Calculated properties

Si$_{0.5}$Ge$_{0.5}$(100)-(2×1):H (one H bonded to each dimer atom), band of the skeletal bend at Mo bonded to Cl, two O and Si (mixed with the Mo-Cl stretch of Cl bonded to Mo; one mode per cell) at the reacting site after the step Si-H* + MoO2Cl2 → Si-MoO2Cl* + HCl, cell area 1.2 nm²; rev-vdW-DF2 (remark: one random arrangement of the alloy; the product may have lower forms); band position (harmonic approximation): 309 1/cm
Si2ON2 (Cmc21), Na on Si's site; DD-RSH-CAM; zero-phonon line for electron capture in charge state -2: 4.02 eV; lattice reorganization energy λ (e⁻ capture, initial q = -2): 1.19 eV; mean phonon energy ħω for electron capture at q = -2: 102 meV; lower-bound Huang-Rhys factor for capture of an electron by the defect with charge -2: 11.7; classical CC-diagram barrier to nonradiative electron trapping by a defect of charge -2: 1.68 eV; vertical emission energy for radiative electron capture by the -2 state: 2.83 eV